HSE gives C$_{8}$H$_{20}$Cu$_{4}$N$_{2}$O$_{18}$P$_{4}$ (#2) a theoretical smallest valence-to-conduction band separation at the same k-point of 4.03 eV.
HSE gives LiPuI$_{4}$ (#10) a theoretical smallest valence-to-conduction band separation at the same k-point of 2.77 eV.
r2SCAN+rVV10 predicts that Tl2Pb2Se3 (C2/m) has a theoretical smallest valence-to-conduction band separation at the same k-point of 1.05 eV and a bandgap calculated with spin–orbit coupling (SOC) of 0.32 eV.
HSE gives RbTlPbO$_{3}$ (#11) a theoretical smallest valence-to-conduction band separation at the same k-point of 2.30 eV, a bandgap calculated with spin–orbit coupling (SOC) of 2.17 eV and a theoretical min. direct gap (incl. SOC) of 2.28 eV.